DFT results

* VPd5Cu4 in #123: r2SCAN formation energy -0.16 eV per atom
* HfO2 in #60: HSE06 formation energy -3.74 eV per atom [measured: HfO2 (phase not stated): formation enthalpy = -1113 kJ/mol (298 K)]
* Ti5Sb3, (101)-cut slab, about 7 Å thick, with zirconium in place of the outermost titanium: HSE06 calculated band gap 0.00 eV
* ordered Zr0.5Ti0.5I2, neutral iodine vacancy (site 2 of 4) in a sheet, 36-site supercell: HISS (remark: doubtful: the cells may be in different spin or electronic states, so their differences needn't come from the stated change) calculated widest gap near the Fermi level 1.108 eV